Simulation summary

[r2SCAN+U] RhVO₄ in C2/m: modulus of rigidity (G) = 57 GPa, Young's modulus of elasticity = 155 GPa